{"formula": "CdZn2STe2", "sg": "C222, #21", "xc": "DFT-LDA", "remark": "doubtful: it includes the strain energy of another functional's geometry", "formation enthalpy [eV/atom]": -0.32}
{"formula": "Cr6PdGa", "sg": "Pm-3", "xc": "RPA@PBEsol", "remark": "doubtful: it includes the strain energy of another functional's geometry", "formation enthalpy [eV/atom]": 0.03}
{"formula": "VSeSN3Cl2", "sg": "P-1, #2", "xc": "LAK", "remark": "doubtful: it includes the strain energy of another functional's geometry", "formation enthalpy [eV/atom]": -0.36}
{"formula": "NaAlAs", "sg": "C2/m, #12", "xc": "TM", "remark": "doubtful: it includes the strain energy of another functional's geometry", "formation enthalpy [eV/atom]": -0.39}
{"formula": "CuSiO3", "sg": "R3c, #161", "xc": "mBEEF", "formation enthalpy [eV/atom]": -1.77}
{"formula": "MgSc2Zr", "sg": "P4/mmm, #123", "xc": "r²SCAN", "formation enthalpy [eV/atom]": -0.05}
{"formula": "Hf2Ga2C", "sg": "R-3m, #166", "xc": "GGA-PBEsol", "formation enthalpy [eV/atom]": -0.59}
{"formula": "SnSiAs2", "sg": "I-42d, #122", "xc": "SCAN", "formation enthalpy [eV/atom]": 0.13}